Simulation summary

When VTa₂N₅ (No. 63) is calculated with HSE06 hybrid DFT, the calculated least direct gap is 1.52 eV. We ran HSE06+D3 on MoWSe₃S (No. 164) and found that its calculated least direct gap is 1.80 eV, its calculated band gap with spin-orbit coupling is 0.97 eV, its density is 8.29 g/cm³ and its energy above competing phases is 25 meV/atom. When CaNaSiTe₃ (No. 12) is calculated with HSE06 hybrid DFT, the calculated least direct gap is 2.69 eV and the calculated band gap with spin-orbit coupling is 2.42 eV. We ran HSE06 hybrid DFT on Cr2VBO6 (P-1) and found that its calculated least direct gap is 2.90 eV.